First-principles data

## amorphous indium gallium zinc oxide with an atomic ratio of In:Ga:Zn = 1:1:2, O atom (bonded to 2 Ga and 1 Zn; 3.10 Å from the defect) at an O vacancy with one H 3.7 Å away (charge -1; as H on metal; the missing O was bonded to 2 Ga and 1 Zn; the metals nearest to the vacant site are Zn at 1.4 Å, In at 1.9 Å, Zn at 2.3 Å, Ga at 3.0 Å and Zn at 3.3 Å)
r2SCAN results
remark: such values missed their lab check; a learned potential made the glass; metals trap two of the electrons, and in HSE06 such forms are almost never as stable as charge +1
¹⁷O C_Q: 5.43 MHz
EFG asymmetry parameter η: 0.41

## cyclo[C(CH3)(SiH)CHCHCHCH]* → cyclo[C(CH3)(Si)CHCHCHCH]* + H* on the Si-terminated ZrSi2(021) surface (axes c < a < b)
RPBE//rev-vdW-DF2 results
remark: not checked against measurements
reaction energy relative to isolated adsorbed species, without coadsorbate interactions: -0.87 eV

## solid Os(C6H8)(C6H6) (C6H8 has SMILES C1=CCCC=C1), molecular crystal, space group P212121, 4 formula units per primitive cell, hypothetical packing copied from the Ru analogue
rev-vdW-DF2 results
remark: this method missed its lab check on differences between like compounds; melting and decomposition are ignored; this method overstates metal-organics' vapor pressures, on average over tenfold; this functional's sublimation energies depend on the pseudopotentials
log₁₀(P_sat/Pa) at 25 °C: -1.2
log₁₀(P_sat/Pa) at 50 °C: 0.1
log₁₀(P_sat/Pa) at 100 °C: 2.2
log₁₀(P_sat/Pa) at 150 °C: 3.8
temperature for a sublimation pressure of 1 Torr: 371 K

## wurtzite GaN, Zn interstitial, neutral defects at 1e20 cm⁻³
PBEsol (partly with r2SCAN force constants) + T-matrix and Boltzmann transport results
remark: the same calculation in r2SCAN missed its lab check
lattice thermal conductivity perpendicular to the c axis at 300 K: 98.8 W/(m·K)
κ_L ∥ c at 300 K: 87.8 W/(m·K)

## the aqueous cleavage of the Sn-N bond of Sn(OH)3-NHSn(OH)3 (a cluster model of the oxidised surface of a nitride of Sn) by HF with H3O⁺, 3 further explicit waters, etchant at 1 mol/L, its parts already together, a path on which the metal first binds the new group
r2SCAN-D4/SMD//B3LYP-D4 results
remark: this method missed its lab check; the change with temperature is unreliable; the metal has fewer neighbors than in many solids, so may react far more easily than its film; the metal may hold too few waters; ωB97M-V's barriers on metals are below measured ones; forms with a further bridge, which can be much lower, were left out
lg(k/s⁻¹) per bond from Eyring theory at 80 °C and c(preassociated etchant) = 1 mol/L: 1.1

## Ga-Zn-O in the amorphous phase (Ga:Zn at. ratio 1:1), Zn atom (bonded to 4 O at 1.89 to 2.07 Å), melt-quench model no. 6, without defects
r2SCAN with semicore states results
remark: such values missed their lab check; a learned potential made the glass
C_Q(⁶⁷Zn): -24.6 MHz

## octafluorocyclobutane adsorbed on bare Al(111), coverage 0.91 × 10¹⁴ cm⁻², molecular state
r2SCAN+rVV10 results
ΔΦ: -0.08 eV

## Mo(110)/m-HfO2(010)/Mo(110) MIM structure with 5.6 added oxygen atoms per nm², O vacancy (4.3 Å into the monoclinic HfO2(010) from the electrode's outer plane; nearest its centre are Hf at 2.1 Å, Hf at 2.2 Å and Hf at 2.2 Å) in a stack
PBEsol on r2SCAN geometries results
remark: atoms' shifts narrowly missed their lab check; one small model of the interface; a lower structure may be missing
defect-induced initial-state ΔE_B(O 1s) for one atom at a distance of 2.5 Å from the defect center: 0.16 eV
mean initial-state O 1s core-level shift (CLS) in binding energy due to the defect for 2 atoms at 2.6 Å from its centre: 0.11 eV
mean initial-state O 1s core-level shift (CLS) in binding energy due to the defect for 2 atoms at 2.9 Å from its centre: 0.03 eV
defect-induced initial-state ΔE_B(O 1s) for one atom at a distance of 3.3 Å from the defect center: -0.02 eV
mean initial-state O 1s core-level shift (CLS) in binding energy due to the defect for 2 atoms at 3.5 Å from its centre: -0.01 eV
defect-induced initial-state ΔE_B(O 1s) for one atom at a distance of 3.6 Å from the defect center: 0.01 eV

## ZnTe (space group #216), Zn monovacancy, lowest-energy structure taken separately for each charge
HSE06 results
remark: the spin is unsure; not checked against measurements
ε(1-/0) − E_v: 0.38 eV
rate of change with pressure of E_T − E_V for the (0/-1) level: -107 meV/GPa
pressure coefficient of E_C − ε(0/-1): 216 meV/GPa

## ZrSiO4 (space group #141), F substitutional on O next to the H interstitial, charge +1, spin 1/2, about C1 symmetry, nucleus: O with 1 Si at 1.61 Å and 2 Zr at 2.21 to 2.23 Å, 2.21 Å from the atom with the most spin
HSE06 results
remark: this charge is never the stable one; the sign means little, as η is near 1
eQV_zz/h at the ¹⁷O nucleus: -2.66 MHz
EFG asymmetry parameter η: 1

## the gas-phase dissociative ionization e⁻ + TaCl4(hfac) → TaCl4⁺ + hfac + 2 e⁻, hfac: hexafluoroacetylacetonato
ωB97M-V//ωB97X-D3(BJ) results
remark: not checked against measurements
0 K thermochemical limit for the reaction: 11.38 eV

## clean (110) surface of tungsten, O atom (bonded to C, and to 2 W of the surface; one of 2 alike) of intact adsorbed W(CO)6, adsorption density 0.88 nm⁻²
r2SCAN+rVV10 results
remark: partly dissociated, with a bond stretched by over 18%; at best metastable, as a reacted form is lower
length of the O–C bond: 1.38 Å
min. O-W bond length (to surface): 2.10 Å
longest adsorbate–surface O–W bond: 2.37 Å
vertical offset Δz from the highest non-H atom of the pre-adsorption surface: 1.8 Å

## m-HfO2(-111) carrying 2.3 terminal OH/nm², 2.3 bridging OH/nm² and 2.3 H2O/nm², reaction O-H* + MgCp2 → O-Mg(C5H5)* + CpH (first ligand exchange), cell cross-section 1.31 nm² parallel to the surface
HSE06-D3(BJ)//r2SCAN+rVV10 results
remark: not checked against measurements
E(separated products) − E(separated reactants): -1.57 eV
reaction energy to the adsorbed product state, referenced to the separated reactants, before desorption: -1.84 eV
energy needed to release the adsorbed product into the gas phase: 0.28 eV

## reaction Zr(cyclo[C(CH3)CHCCHCH])(MeCp)* → Zr(MeCp)* + cyclo[C(CH3)CHCCHCH]* on Al-terminated D023-ZrAl3(110)
r2SCAN+rVV10//rev-vdW-DF2 results
remark: the same calculation in rev-vdW-DF2 missed its lab check; an adsorbate's ring lies on the surface, and has nearly left its metal; the saddle has no imaginary mode on a rigid slab; the barrier may be too low, as DFT didn't follow the whole path; DFT didn't follow the whole path
barrier height from the adsorbed reactant to the transition state: 1.28 eV

## monoclinic ZrO2 (space group #14), F substitutional on O next to a Si substitutional on Zr, charge -1, on the O site with 4 Zr at 2.15 to 2.27 Å, atom: Si with 3 O at 1.74 to 1.79 Å, part of the defect
r2SCAN ΔSCF results
remark: such values missed their lab check; the frozen core may make Si's shifts 10 to 20% too large
Si 2p core-level shift with respect to Si_Zr in the 0 charge state: -3.07 eV
initial-state term of ΔE_B(Si 2p) (reference: Si on the Zr site, defect charge 0): -2.67 eV
Si 2p XPS shift due to final-state effects (referenced to silicon substituting for zirconium in the 0 charge state): -0.40 eV

## amorphous Ga-Zn oxide (Ga:Zn = 2:1), O atom (bonded to 3 Ga; 2.25 Å from the defect) at an O vacancy (charge +2; the missing O was bonded to 2 Ga and 1 Zn; nearest metals Ga at 2.3 Å, Ga at 2.5 Å, Ga at 2.6 Å, Zn at 3.1 Å and Ga at 3.4 Å)
r2SCAN results
remark: such values missed their lab check; a learned potential made the glass
¹⁷O C_Q: 6.71 MHz
EFG asymmetry parameter η: 0.16